Calculated properties

Q: What does LDA give for HfSnSe3Te (space group Cm) (remark: doubtful: it includes the strain energy of another functional's geometry)?
A: The ΔEf is -0.69 eV/atom.

Task: estimate the r²SCAN+D3(BJ) result for In incorporated on the Al sublattice (4-fold site) in Al₄Sr (space group I4/mmm) (1 in 20) (remark: doubtful: it includes the strain energy of another functional's geometry).
Answer: substitutional energy -0.09 eV

Q: What does LDA give for bcc iron?
A: The average DOS within approximately ±0.2 eV of the Fermi level is 0.997 states/eV per atom, the ⟨vF⟩ is 3.956 10⁵ m/s, the spin polarization near the Fermi level is 45.16 % and the highest spin magnetic moment among all atomic sites is 2.154 Bohr magnetons.
In experiments on it, the ordered moment is 2.2 μB (bcc, for Fe, 0 K, neutron diffraction).

Q: What does rev-vdW-DF2 give for Sc₂Se₂Te (space group R3m)?
A: The lattice parameter along the a axis is 3.912 Å, the lattice constant c is 28.81 Å, the crystal density is 4.899 g/cc, the mean nearest-neighbour distance is 2.740 Å and the mean layer spacing is 9.603 Å.

Task: estimate the revTPSS result for the (110) face of LaSO (space group Cmce) (10.7 Å film).
Answer: electron affinity χ 1.51 eV

Task: estimate the GGA-PBE result for the (110) face of Ag₂NiPd (space group Pmmm) (6.9 Å film).
Answer: magnetization M 0.17 μB/atom

Q: What does GGA-PBEsol give for the (010) face of ordered Sn₀.₂₅Ge₀.₇₅Te (space group Cm) (10.6 Å film)?
A: The mean nearest-neighbour distance is 2.760 Å, the slab thickness between the outermost nuclei is 8.484 Å and the minimum distance between any two atoms is 2.640 Å.

Q: What does MACE-MPA-0 (machine-learned potential) give for a neutral N vacancy in ordered W₀.₅Mo₀.₅N (space group P6₃/mmc) (32-atom cell, from the pure elements)?
A: The E_f is 1.48 eV.

Q: What does r²SCAN give for CuPt-type GaAs₀.₅Sb₀.₅ (remark: doubtful: it includes the strain energy of another functional's geometry)?
A: The ΔEf is -0.30 eV/atom.

Q: What does GGA-PBEsol give for a neutral Sc vacancy in C15 ScIr2 (space group Fd-3m) (24-atom cell)?
A: The mean outward displacement of first-shell atoms from the defect site is -0.041 Å and the maximum atomic displacement in the host lattice is 0.263 Å.

Q: What does r²SCAN+D4 give for a 2D slab of ordered BiBr₀.₅I₂.₅ (space group Cm) (2 layers) (remark: doubtful)?
A: The ionisation energy is 6.79 eV.

Task: estimate the GGA-PBEsol result for the (001) face of theta-aluminum oxide (5.4 Å film).
Answer: electron affinity χ 3.51 eV
Experimentally, Al2O3 (phase not stated) has an electron affinity of 1.35 eV.